First-principles data

Task: estimate the DFT-PBE result for a sheet of SnSb2Te4 (+2.4% biaxial strain in its plane) (remark: without LO-TO splitting).
Answer: maximum zone-center phonon frequency (no LO-TO splitting) 154 cm^-1